First-principles data

Si0.5Ge0.5(100)-(2×1) slab with one H adsorbed on each atom of the surface dimers, AsH3 adsorbed, 1.22 nm² periodic slab model | r2SCAN+rVV10 (remark: one random arrangement of the alloy) | shortest arsenic–hydrogen distance, from the molecule to the surface 2.99 Å